Simulation summary

BaMgSe2 (space group #62) by diffusion Monte Carlo on cohesion (with LDA's fixed nodes) -> atomisation energy per atom calculated with diffusion QMC 4.07 eV/atom
HoCCl6 (space group #11) by r2SCAN+rVV10 -> enthalpy of formation -1.48 eV/atom
α-magnesium hydride by r2SCANh -> average E_des (full H2 desorption) 0.82 eV per molecule, total releasable H2 content by weight 7.66 %
Nb6NiAl (space group #200), (211)-oriented surface by r²SCAN -> surface energy γ 2.19 J m⁻²
Ge3MoN3 (space group P63/mmc) by r²SCAN -> enthalpy of formation 0.25 eV/atom
Li4SbN3 (space group #73) by r²SCAN -> enthalpy of formation -0.45 eV/atom
Pt4Ga7 (space group #215) by r²SCAN -> net spin moment 0.00 Bohr magnetons per atom
Na3Li3Cu5F21 (space group P321) by r2SCAN+U -> energy lowering from the most stable collinear to a spiral spin structure 1.9 meV per magnetic atom, turn angle per unit length of the magnetic spiral 335 ° per nm, pitch length of the magnetic spiral 11 angstrom, spin-spiral turn angle between the closest neighbors that turn, measured from collinear alignment 56 deg
Ni3PdSb3 (space group P21/m) by r2SCAN+rVV10 -> density ρ 9.06 g cm⁻³, energy relative to competing phases 97 meV per atom, E_coh per atom 4.14 eV/atom, density of states at the Fermi energy 0.45 per eV per atom
MgHfAl (space group #63) by r²SCAN -> net spin moment 0.00 Bohr magnetons per atom
La2VO5 (space group P-1) by r2SCAN+U -> maximum on-site magnetic moment 1.46 μ_B, net magnetization 0.00 T
PdSiSe3 (space group #12) by the learned potential PET-MAD, at its own relaxed structure and not DFT's -> mean atomic volume of the MLFF-optimized structure 26.81 Å³/atom, MLIP formation energy (MLIP-relaxed structures) -0.482 eV/atom, MLIP energy above competing phases (MLIP-relaxed structures) 6 meV per atom